Computed values

formula, space group, case, functional, remark, result
RuMo3Nb4, Pmmm, (001) in-plane biaxial strain of +1%, r2SCAN-L, -, density of states within about 0.2 eV of the Fermi energy 0.609 states/eV per atom
C14H24N2NiO15P4, C2/c, under an applied pressure of 1.5 GPa, rVV10, -, total magnetic moment per atom 0.03 μB per atom
CrV10, C2/m, -, MACE-MPA-0 (machine-learned potential), -, average volume per atom 13.1 A^3/atom
ordered In0.4Al0.6P, R3m, (10-10) in-plane biaxial strain of +0.75%, r²SCAN, -, c-axis length 49.36 Å; volumetric mass density 3.404 g/cc; mean nearest-neighbour distance 2.418 Å; minimum distance from P to its nearest neighbors 2.364 Å; longest P bond length in the first coordination shell 2.571 Å; out-of-plane strain normal to (10-10) -0.510 %
Hf3ZrBi2As2, P3m1, -, GGA-PBEsol, -, average volume per atom 22.0 A^3/atom
Ti2ZrBa3O9, Pmm2, (010) in-plane biaxial strain of +1%, r²SCAN, doubtful, direction-averaged hole mass mh (harmonic mean) 1.378 mₑ
MgNiAs, F-43m, in the NiZnAs lattice, PET-OMat-S (machine-learned potential), -, vL (polycrystal) 5.673 km/s; S-wave velocity of the polycrystalline material 2.937 km/s; elastic-constant Debye temperature TD 394.4 K
PtSn2VS8, P-3m1, -, rev-vdW-DF2, -, average volume per atom 20.6 A^3/atom